{"formula": "trigonal indium zirconium chloride In2ZrCl6", "sg": "No. 164", "case": "lattice fixed to that of In2TiCl6", "xc": "r²SCAN+rVV10", "average nearest-neighbour interatomic distance [Å]": 2.646, "average Zr-site bond length (6 nearest neighbors) [Å]": 2.452}
{"formula": "monoclinic rubidium scandium telluride RbSc5Te8", "sg": "No. 12", "case": "uniaxial ε_[100] = +2%, ε⊥ = 0", "xc": "DFT-r2SCAN", "average nearest-neighbour interatomic distance [Å]": 2.975, "d_min(Rb–first shell) [Å]": 3.917, "first-shell Rb bond distance (max.) [Å]": 4.259}
{"formula": "HfSn3O8", "sg": "P1", "case": "on the lattice of HfZr3O8", "xc": "DFT-r2SCAN", "average nearest-neighbour interatomic distance [Å]": 2.009, "average Sn-site bond length (7 nearest neighbors) [Å]": 2.187}
{"formula": "monoclinic PbZn4S2Te3", "sg": "No. 8", "case": "lattice fixed to that of CdZn4S2Te3", "xc": "DFT-HSE06", "average nearest-neighbour interatomic distance [Å]": 2.444, "average Pb-site bond length (4 nearest neighbors) [Å]": 2.916}
{"formula": "tetragonal GeSiO4", "sg": "No. 109", "case": "+3% (001) biaxial strain, out-of-plane dimension fixed", "xc": "DFT-r2SCAN", "average nearest-neighbour interatomic distance [Å]": 1.791, "d_min(Si–first shell) [Å]": 1.768, "first-shell Si bond distance (max.) [Å]": 1.939}
{"formula": "Pb2SSe", "case": "free-standing 2D crystal", "xc": "DFT-PBEsol", "average nearest-neighbour interatomic distance [Å]": 2.722, "thickness excluding van der Waals radii [Å]": 2.773, "lattice parameter a [Å]": 4.249, "b [Å]": 4.256, "average Pb-site bond length (3 nearest neighbors) [Å]": 2.882}
{"formula": "LuCu5", "sg": "F-43m", "case": "on the lattice of UCu5", "xc": "DFT-r2SCAN", "average nearest-neighbour interatomic distance [Å]": 2.588, "average Lu-site bond length (16 nearest neighbors) [Å]": 2.917}
{"formula": "AgBiSiSe4", "sg": "I-4", "case": "on the lattice of AgInSiSe4", "xc": "DFT-r2SCAN", "average nearest-neighbour interatomic distance [Å]": 2.412, "average Bi-site bond length (4 nearest neighbors) [Å]": 2.823}